Computed values

## Ti2Pd5 (space group P-1)
DFT (r2SCAN) results
D(E) averaged from about 0.4 eV below to about 0.4 eV above EF: 0.669 states/eV per atom

## Ba8RhAu2Cu (space group P2/m), neutral Au vacancy, 24-atom cell, from the pure elements
PET-OMat-S (machine-learned potential) results
defect formation enthalpy ΔHf: 1.5 eV